Within PBEsol, the (022̄1) Ba₉Pd₆O₂ surface in R3̄ is found to have a work function of 2.09 eV. Within r2SCAN, Ti₂₂N₂₉ in C2/m is found to have a magnetic moment of 0.00 μB/atom. Within r2SCAN, Mn₈Ge₂B₃ in Pmmn is found to have a formation energy of -0.26 eV/atom. the (101̄) Sc₂Hf₃N₆ surface in C2/m was studied in r2SCAN, where its surface energy equals 1.34 J/m2.